Calculated properties

Calculations on a free-standing 0.7 nm thick (0001) film of Ti (P63/mmc) (3 atomic layers, 300 K, current along [11-20], by projection on atomic spheres) with r²SCAN (remark: magnetic here, unlike the bulk, perhaps spuriously; functionals differ widely on its moments) yield a share of the ballistic conductance (layer 1 from the top) of 37.3 % and a share of the ballistic conductance (layer 2 from the top) of 25.3 %.
With transition-state theory on RPBE//r2SCAN+rVV10, we obtain for the reaction O-Al(iBu)2* + H → O-Al(iBu)* + isobutane (ligand's removal by a hydrogen atom; following O-H* + Al(iBu)3 → O-Al(iBu)2* + isobutane; the grafted Al is bonded to one O and one OH of the surface) on α-cristobalite SiO2(101) with 4.9 single silanols per nm² (1.63 nm² cell) (remark: not checked against measurements; a lower path may exist) a log10 of the rate of crossing the barrier in s⁻¹ (from the gas at 1 Torr, per free site, 100 °C) of -4.7, a log10 of the rate of crossing the barrier in s⁻¹ (from the gas at 1 Torr, per free site, 200 °C) of -2.7, a log10 of the rate of crossing the barrier in s⁻¹ (from the gas at 1 Torr, per free site, 300 °C) of -1.5 and a log10 of the rate of crossing the barrier in s⁻¹ (from the gas at 1 Torr, per free site, 400 °C) of -0.6.
Calculations on an isolated Ti adatom at a close-packed step edge of V(110) with transition-state theory on RPBE with PBEsol's prefactor (remark: the same calculation in r2SCAN+rVV10 missed its lab check on barriers; the prefactor is assumed, and may be tenfold off) yield a rate per path of descending the step by exchange (25 °C) of 6.5e+06 s⁻¹, a rate per path of descending the step by exchange (100 °C) of 9.3e+07 s⁻¹, a rate per path of descending the step by exchange (250 °C) of 1.9e+09 s⁻¹ and a rate per path of descending the step by exchange (400 °C) of 1e+10 s⁻¹.
Calculations on an ordered monolayer of the amine C8H19N (R-NH2 → RNH2*, R = octyl) on adsorbate-free θ-phase TaN(0001) with Ta as the top layer (packing density 3.84 molecules/nm², 2 per supercell) with BEEF-vdW on rev-vdW-DF2 geometries (remark: not checked against measurements; the uncoated surface has a lower, rebuilt form) yield a reaction energy per molecule (from the uncoated surface and the gas, negative if favourable) of -1.28 eV.
With r²SCAN, we obtain for an O atom (bonded to 1 In and 2 Zn; 3.53 Å from the defect) at an O vacancy holding one H (charge -1; as H on metal; the missing O was bonded to 1 In, 1 Ga and 1 Zn; nearest metals Ga at 1.5 Å, Zn at 1.9 Å, In at 2.0 Å, Zn at 3.4 Å and Zn at 3.7 Å) in amorphous mixed oxide of indium, gallium and zinc in the atomic proportions 2:1:2 (remark: such values missed their lab check; a learned potential made the glass; it may ionize in a larger cell; metals trap two of the electrons, and in HSE06 such forms are almost never as stable as charge +1) a quadrupole coupling C_Q of ¹⁷O of 4.71 MHz and a field-gradient asymmetry η of 0.37.
Calculations on an O atom (bonded to 2 In and 1 Zn; to 2 In and 2 Zn without the defect; 3.08 Å from the defect) at an O vacancy (charge +2; the missing O was bonded to 3 In and 1 Zn; nearest metals In at 2.3 Å, In at 2.3 Å, In at 2.6 Å, Zn at 2.7 Å and In at 3.3 Å) in amorphous ternary oxide containing indium and zinc in a mole ratio of 2 to 1 with r²SCAN (remark: not checked against measurements; a learned potential made the glass; includes a lasting rearrangement of the glass; without the cell's charged background, about 0.2 eV higher per unit of positive charge; with the core hole its sign may differ) yield an initial-state O 1s binding-energy shift (relative to its element's mean in the defect-free film) of -0.29 eV and an initial-state O 1s binding-energy shift (relative to the same atom without the defect) of -0.21 eV.
With r2SCAN with a full core hole, we obtain for an O atom (neighbours Ga at 1.84 Å (which has 4 O), Ga at 1.90 Å (5 O), In at 2.11 Å (5 O); 2.9 Å from the defect) at an O vacancy (charge +2; the missing O was bonded to 2 Ga and 1 Zn; nearest metals Ga at 1.9 Å, Zn at 2.6 Å, Ga at 2.6 Å, Ga at 3.3 Å and Zn at 3.4 Å) in amorphous mixed oxide of indium, gallium and zinc in the atomic proportions 1:3:2 (spectral broadening 1 eV, measured ZnO peak used as the energy calibration standard) (remark: not checked against measurements; a learned potential made the glass) a peak cross-section of the O K-edge absorption (1st of 5 peaks) of 0.91 Mb, a peak cross-section of the O K-edge absorption (2nd of 5 peaks) of 1.13 Mb, a peak cross-section of the O K-edge absorption (3rd of 5 peaks) of 0.58 Mb, a peak cross-section of the O K-edge absorption (4th of 5 peaks) of 0.45 Mb and a peak cross-section of the O K-edge absorption (5th of 5 peaks) of 0.43 Mb.
Calculations on a Zn atom (bonded to 4 O at 1.88 to 2.02 Å) in amorphous ternary oxide containing indium and zinc in a mole ratio of 1 to 3 (non-defective cell, melt-quench realization 6) with r2SCAN with semicore states (remark: such values missed their lab check; a learned potential made the glass) yield a quadrupole coupling C_Q of ⁶⁷Zn of 26.7 MHz.
With r²SCAN, we obtain for a free-standing 0.76 nm thick (111) film of CoSi (P213) (12 atomic layers, unlike faces with the top one Co-terminated and cut 0.71 Å above the next Si layer, with 3 N atoms/nm² adsorbed in an ordered layer on the top face, 300 K, current along [1-21]) (remark: not checked against measurements; magnetic here, unlike the bulk, perhaps spuriously; functionals differ widely on its moments) a ballistic conductance per width (Fermi level shifted by -0.2 eV) of 1.83 G₀/nm, a ballistic conductance per width (Fermi level shifted by -0.1 eV) of 1.18 G₀/nm, a ballistic conductance per width (Fermi level shifted by +0.1 eV) of 1.47 G₀/nm and a ballistic conductance per width (Fermi level shifted by +0.2 eV) of 1.26 G₀/nm.
Calculations on a Cl atom (in Cl5Si2; bonded to Si; accepting an H bond from O; one of 4 alike) of the adsorbed product of the step O-H* + Si2Cl6 → O-Si(SiCl3)Cl2* + HCl (SiCl3 = trichlorosilyl) on hydroxylated hexagonal La2O3(0001) (10.0 OH/nm²) (adsorbed at an areal density of 0.83/nm²) with PBEsol ΔSCF on r2SCAN+rVV10 geometries (remark: its lab check passed, but had no case like this; one of several forms of this termination; the surface is metastable, as it has a lower form; the product may have lower forms; a little less sure, as it converged slowly) yield a core-level Cl 2p3/2 binding energy (from the vacuum level of the adsorbate-free surface, calibrated to one measured line) of 203.09 eV.
With r2SCAN+rVV10, we obtain for the polar Pca2₁ phase of Hf0.5Zr0.5O2 with 3.12 cat.% Sr and compensating vacancies on 1.56% of O sites ((111) film with εxx = εyy = +1% in the film plane, one Zr16Hf15SrO63 SQS supercell, homogeneous reversal, former spacer layers carrying the polarization afterwards and former polar layers acting as spacers) a mean travel of the anions relative to the cations of 0.523 Å and an effective charge of an anion over its travel of -1.96 e.
With G0W0@ωB97X-D3(BJ)//ωB97X-D3(BJ), we obtain for gaseous P(NH2)(NHtBu)2 (name: aminobis(tert-butylamino)phosphine) a binding energy of occupied level 19 (counted from the highest, with levels of like energy grouped) of 18.3 eV and a binding energy of occupied level 20 (counted from the highest, with levels of like energy grouped) of 19.4 eV.